formula; space group; theory; result
Ba1 Sn1; I4_1/amd; r2SCAN; "shortest Sn–Sn distance 3.07 Å; d_NN(Ba–Sn) 3.61 Å"
Cu2 Pd5 Th1; I4/mmm; r2SCAN; "d_NN(Pd–Cu) 2.59 Å; shortest Pd–Pd distance 2.92 Å; d_NN(Th–Pd) 2.92 Å"
Cr1 Ir1 O6 Sb1; P4_2nm; r2SCAN+U; "d_NN(Cr–O) 1.97 Å; d_NN(Ir–O) 1.97 Å; d_NN(Sb–O) 1.99 Å"
MnInZrS3; Cmcm; r2SCAN; "d_NN(Mn–S) 2.34 Å; d_NN(Zr–S) 2.61 Å; d_NN(In–S) 3.09 Å"
Cs3 Np2 Se6 Zr1; C2/m; r2SCAN+rVV10; "d_NN(Zr–Se) 2.76 Å; d_NN(Np–Se) 2.93 Å; d_NN(Cs–Se) 3.51 Å"
N8 Nb3 Ti1 Zr3; R-3m; r2SCAN; "d_NN(Ti–N) 2.11 Å; d_NN(Nb–N) 2.19 Å; d_NN(Zr–N) 2.22 Å"
C16H16Cl2N4; P-1; r2SCAN+rVV10; "d_NN(H–N) 1.02 Å; d_NN(C–H) 1.08 Å; d_NN(C–N) 1.32 Å; shortest C–C distance 1.36 Å; d_NN(C–Cl) 1.73 Å"
Bi2 Te6 Tl3 U1; C2/m; r2SCAN+rVV10; "d_NN(Bi–Te) 3.15 Å; d_NN(U–Te) 3.17 Å; d_NN(Tl–Te) 3.41 Å"
Co3 Mn1 Nb2; P6_3/mmc; r2SCAN; "shortest Co–Co distance 2.38 Å; d_NN(Mn–Co) 2.40 Å; d_NN(Nb–Co) 2.72 Å"
Cd1 Na4 Tl3; P-4m2; r2SCAN; "d_NN(Cd–Tl) 3.18 Å; d_NN(Na–Tl) 3.18 Å; shortest Na–Na distance 3.21 Å"
C4 O1 Ti5; C2/m; r2SCAN; "d_NN(Ti–C) 2.09 Å; d_NN(Ti–O) 2.20 Å"
I8 In2 Pa1 Sr1; P2/m; r2SCAN+rVV10; "d_NN(Pa–I) 2.98 Å; d_NN(In–I) 3.24 Å; d_NN(Sr–I) 3.24 Å"
tricopper silicide; Pm-3m; r2SCAN; "shortest Cu–Cu distance 2.54 Å; d_NN(Cu–Si) 2.54 Å"
Cu1 Mg1 Ni1 Zr1; F-43m; r2SCAN; "d_NN(Mg–Ni) 2.72 Å; d_NN(Zr–Cu) 2.72 Å"
Ce2 In1 Ni2; P4/mbm; r2SCAN; "shortest Ni–Ni distance 2.67 Å; d_NN(Ce–Ni) 2.80 Å; d_NN(Ni–In) 2.97 Å"
Hf1 Zn1 Zr6; Pm-3; r2SCAN; "shortest Zr–Zr distance 2.74 Å; d_NN(Zr–Zn) 3.11 Å; d_NN(Hf–Zr) 3.14 Å"